At the r²SCAN level, SmNiSb2 (P4/nmm) shows a width of the hyperbolic region of 0.00 eV and an average interband ε₂ between 800 and 2500 nm of 38.
At the r²SCAN level, Al4AuAg3La2 (P-4m2) shows a width of the hyperbolic region of 0.00 eV and an average interband ε₂ between 800 and 2500 nm of 30.